Computed values

Crystal; System; Theory; Remark; Mean initial-state O 1s binding-energy shift (relative to the same atoms without the defect) [eV]
non-crystalline InGaZnO4 formed by cooling at 270 kelvin per picosecond; "12 non-hydroxyl O atoms (those within 4 Å of the defect) at interstitial H (charge +1; as a hydroxyl; nearest metals Ga at 2.3 Å, Ga at 2.7 Å, Zn at 2.7 Å, In at 2.8 Å and Zn at 3.0 Å)"; r2SCAN; "not checked against measurements; a learned potential made the glass; without the cell's charged background, about 0.2 eV higher per unit of positive charge"; 0.16